DFT results

At the MACE-MPA-0 (machine-learned potential) level, the (010) surface plane of Y2Hf2O7 (yttrium hafnate) [C2/m, no. 12] (14.1 Å slab) shows a surface energy of 1.3 J/m². At the DFT-PBE level, a rocksalt aluminium nitride(110) slab (10.1 Å slab) shows a surface energy of 3.1 J/m². At the DFT-PBE level, a HfMoN2(11-20) slab [P-6m2, no. 187] (7.4 Å slab) (remark: doubtful: it includes the strain energy of another functional's geometry) shows a surface energy of 1.5 J/m². At the DFT-r2SCAN level, a MoRuNi(100) slab [C2/m, no. 12] (9.3 Å slab) shows a surface energy of 2.5 J/m². According to DFT-PBEsol, the (100) surface of La2Bi [I4/mmm] (4.6 Å film) has a surface energy of 0.9 J/m². According to DFT-PBE, the (0001) surface plane of Fe2O3 (diiron trioxide) [R-3c, no. 167] (8.9 Å slab) (remark: doubtful) has a surface energy of 0.9 J/m². Experimentally, Fe2O3 (R-3c) has a mean surface energy of 1.357 J/m². At the DFT-PBEsol level, a fcc cobalt metal(110) slab (4.9 Å slab) (remark: doubtful: it includes the strain energy of another functional's geometry) shows a surface energy of 3.5 J/m². Measurements on Co (Fm-3m) find a mean surface energy of 2.282 J/m² (high temperature, near melting point). According to PET-OMat-S (machine-learned potential), an ε-Cu3Sn(100) slab [Pmmn, no. 59] (4.3 Å slab) has a surface energy of 1.0 J/m². According to PET-MAD-S 1.6 (machine-learned potential), the (11-20) surface of WP [P-6m2] (11.2 Å film) has a surface energy of 2.4 J/m². At the DFT-r2SCAN level, a CaF2-type nickel disilicide(111) slab (6.3 Å slab) (remark: doubtful: it includes the strain energy of another functional's geometry) shows a surface energy of 1.2 J/m². According to MACE-MPA-0+D3(BJ) (machine-learned potential), a ZrSnS4(110) slab [Imma, no. 74] (5.1 Å slab) has a surface energy of 0.6 J/m². At the DFT (LDA) level, a CdHgSSe(11-20) slab [R3m, no. 160] (4.2 Å slab) shows a surface energy of 0.3 J/m².